We ran transition-state theory on rev-vdW-DF2//r2SCAN+rVV10 (no better than guessing on published processes) on the initial uptake of tetrakis(dimethylamido)hafnium after the inhibitor pivalic acid (100 Pa; a layer with a one-molecule gap in each cell wherever it stays) on bare Cu(111) versus amorphous SiO2 with 4.1 OH per nm² (precursor at 10 Pa) (remark: this method missed its lab check on sticking probabilities; first steps on ideal surfaces, not a film's selectivity; one patch of a glass that a learned potential made; the slab has a lower form; this approach missed its lab check on selectivity; uptake on Cu(111) is rough; uptake on SiO2 is rough) and found that its log10 of the relative uptake rate on Cu(111) versus SiO₂ at 150 °C is -5.6.